{"compound": "gas-phase reaction SnCl2(OH)2 → SnCl(OH)2 + Cl", "method": "r2SCAN-D4//PBE0-D3(BJ)", "ΔH_diss(298 K) of the bond [kJ mol⁻¹]": 349.0}
{"compound": "gas-phase reaction MnH(CO)5 → MnH(CO)4 + CO", "method": "r2SCAN-D4//PBE0-D3(BJ)", "remark": "this method missed its lab check", "ΔH_diss(298 K) of the bond [kJ mol⁻¹]": 202.3}
{"compound": "the gas-phase reaction TeBr → Te + Br", "method": "ωB97M(2)//PBE0-D3(BJ)", "remark": "spin-orbit coupling is treated only roughly", "ΔH_diss(298 K) of the bond [kJ mol⁻¹]": 218.8}
{"compound": "gas-phase reaction SnCl4(OMe2) → SnCl4 + Me2O", "method": "ωB97M-V//PBE0-D3(BJ)", "remark": "not checked against measurements", "ΔH_diss(298 K) of the bond [kJ mol⁻¹]": 37.8, "reaction Gibbs free energy at 298 K and 1 bar [kJ mol⁻¹]": -5, "reaction Gibbs free energy at 500 K and 1 bar [kJ mol⁻¹]": -36, "reaction Gibbs free energy at 700 K and 1 bar [kJ mol⁻¹]": -66}
{"compound": "gas-phase reaction SiMe3(NHSiMe3) → SiMe3 + NHSiMe3", "method": "r2SCAN-D4//PBE0-D3(BJ)", "remark": "not checked against measurements", "ΔH_diss(298 K) of the bond [kJ mol⁻¹]": 450.0}
{"compound": "the gas-phase reaction InCl2(NEt2) → InCl(NEt2) + Cl", "method": "r2SCAN-D4//PBE0-D3(BJ)", "remark": "not checked against measurements", "ΔH_diss(298 K) of the bond [kJ mol⁻¹]": 349.9}
{"compound": "gas-phase reaction Ag(hfac)(thf) → Ag(hfac) + THF", "system": "hfac: hexafluoroacetylacetonato, thf: tetrahydrofuran", "method": "r2SCAN-D4//PBE0-D3(BJ)", "remark": "not checked against measurements", "ΔH_diss(298 K) of the bond [kJ mol⁻¹]": 87.1}
{"compound": "gas-phase reaction In(OtBu)3 → In(OtBu)2 + OtBu", "method": "ωB97M(2)//PBE0-D3(BJ)", "remark": "not checked against measurements", "ΔH_diss(298 K) of the bond [kJ mol⁻¹]": 318.4}
{"compound": "gas-phase reaction MoF3Cl2 → MoF2Cl2 + F", "method": "ωB97M(2)//PBE0-D3(BJ)", "ΔH_diss(298 K) of the bond [kJ mol⁻¹]": 364.1}
{"compound": "gas-phase reaction TeF2 → TeF + F", "method": "PBE0-D3(BJ)", "remark": "spin-orbit coupling is treated only roughly", "ΔH_diss(298 K) of the bond [kJ mol⁻¹]": 349.3, "reaction entropy at 298 K and 1 bar [J/(mol K)]": 119}
{"compound": "gas-phase reaction LaCp2Cl → LaCp2 + Cl", "method": "CCSD(T)//PBE0-D3(BJ)", "remark": "not checked against measurements; a large T1 diagnostic", "ΔH_diss(298 K) of the bond [kJ mol⁻¹]": 523.9}
{"compound": "gas-phase reaction BFCl2 → BCl2 + F", "method": "ωB97M(2)//PBE0-D3(BJ)", "remark": "not checked against measurements", "ΔH_diss(298 K) of the bond [kJ mol⁻¹]": 689.0}